formula; symmetry; system; method; remark; result
BaAg2BSe4; I-42m; neutral Ag vacancy, 32-atom cell, from the pure elements; r²SCAN+rVV10; -; formation energy 0.83 eV
AlRh2Nb; P4/mmm, No. 123; (110) facet, film thickness 8.1 Å; TM; -; work function 4.61 eV
GaIn3As3P; P4/mmm, No. 123; -; PBEsol; -; mean atomic volume 21.1 Å³/atom
Al2CuAg3; -; (110)-oriented slab, ~9 Å thick, indexed on the ordered crystal's axes, outermost Ag replaced by Ir; HSE06; doubtful; average DOS within approximately ±0.2 eV of the Fermi level 0.406 states/eV per atom